{"compound": "β-Ga2O3", "system": "Rh incorporated on the Ga sublattice, on the Ga site with 6 O neighbours at a mean 2.00 Å, net spin 1 μB at charge +1 and 0 μB at charge 0", "method": "r2SCAN", "remark": "such values missed their lab check", "emission width at 0 K (electron capture at charge +1) [eV]": 0.49}